First-principles data

4H-silicon carbide, B–Cl defect pair (B$_{\mathrm{C}}$–Cl$_{\mathrm{C}}$), 4H polytype, charge +1, spin 1/2, on the hexagonal site of C and the quasi-cubic site of C, about Cs symmetry, nucleus: Si with 4 C at 1.88 to 1.91 Å and 1 Si at 2.62 Å, 2.62 Å from the atom with the most spin, mean of 2 alike; DD-PBE0 on HSE06 geometries (remark: the isotropic part lacks core polarization); Si-29 contact hyperfine constant -25.1 MHz; anisotropic part b of the silicon-29 hyperfine interaction (where A∥ = a + 2b) -1.07 MHz
silicon-I, Ge–S defect pair (Ge$_{\mathrm{Si}}$–S$_{\mathrm{Si}}$), charge +1, spin 1/2, about C3v symmetry, nucleus: Si with 1 S at 2.34 Å and 3 Si at 2.34 to 2.37 Å, 4.19 Å from the atom with the most spin, mean of 3 alike; HSE06 (remark: the isotropic part lacks core polarization); Si-29 contact hyperfine constant -2.09 MHz; anisotropic part b of the silicon-29 hyperfine interaction (where A∥ = a + 2b) -3.78 MHz